{"formula": "MgRh2CoC", "sg": "P4/mmm", "xc": "PBEsol", "magnetic moment per atom [μB/atom]": 0.17}
{"formula": "S4TiV", "sg": "P-3m1, #164", "xc": "HSE06+D3(BJ)", "magnetic moment per atom [μB/atom]": 0.17}
{"formula": "Co5P2Y2", "sg": "P4/mmm, #123", "case": "+3% biaxial strain in (001), no Poisson relaxation", "xc": "optB86b-vdW", "magnetic moment per atom [μB/atom]": 0.06}
{"formula": "Cu2In3O6Ti", "sg": "C2/m, #12", "xc": "EV93", "remark": "doubtful", "magnetic moment per atom [μB/atom]": 0.06}